Simulation summary

Task: estimate the PBEsol result for MgZnSnO4 in Imma (remark: doubtful).
Answer: harmonic average of the effective mass of holes over crystal directions 1.570 mₑ

Task: estimate the r²SCAN result for NbTaLi2O6 in #148 (+1% uniaxial strain along [11-20]) (remark: doubtful).
Answer: harmonic average of the effective mass of holes over crystal directions 1.711 mₑ

Task: estimate the PBE result for GeSiO4 in #5 (remark: doubtful).
Answer: harmonic average of the effective mass of holes over crystal directions 3.290 mₑ

Task: estimate the PBE result for AlGa2ScO6 in #8 (at 3 GPa).
Answer: harmonic average of the effective mass of holes over crystal directions 2.801 mₑ

Q: What does r²SCAN give for AlY3O6 in #146 (remark: doubtful)?
A: The harmonic average of the effective mass of holes over crystal directions is 2.242 mₑ.

Q: What does LDA give for orthorhombic germanium selenide (-1.5% uniaxial strain along [001]) (remark: doubtful: the gap is so narrow that the bands may be inverted)?
A: The harmonic average of the effective mass of holes over crystal directions is 0.243 mₑ.

Q: What does PBEsol give for A-type lanthana (-1% biaxial strain in the (0001) plane) (remark: doubtful)?
A: The harmonic average of the effective mass of holes over crystal directions is 1.624 mₑ.

Q: What does r²SCAN+rVV10 give for Cu2ClI in #38?
A: The harmonic average of the effective mass of holes over crystal directions is 0.404 mₑ.

Q: What does r²SCAN give for AsB3O6 in #5 (+3% uniaxial strain along [001], other dimensions held)?
A: The harmonic average of the effective mass of holes over crystal directions is 3.363 mₑ, the E(ε) − E(0) is 4.907 meV atom⁻¹ and the longitudinal stress in uniaxial tension (+) or compression (−) is 5.180 GPa.

Q: What does PW91 give for SnSiO4 in #65 (at 6 GPa)?
A: The harmonic average of the effective mass of holes over crystal directions is 1.374 mₑ.

Task: estimate the WC result for ZnCdS2 in #156 (-0.75% uniaxial strain along [1-100]).
Answer: harmonic average of the effective mass of holes over crystal directions 0.374 mₑ

Task: estimate the PBEsol result for LiNaS2 in #156 (+1.5% biaxial strain in the (0001) plane).
Answer: harmonic average of the effective mass of holes over crystal directions 1.251 mₑ, E(ε) − E(0) 1.810 meV atom⁻¹ and average in-plane normal stress (+ tensile, − compressive) 1.221 GPa